First-principles data

InMgN2Ti4 (P-6m2) by r²SCAN → energy of formation -1.12 eV/atom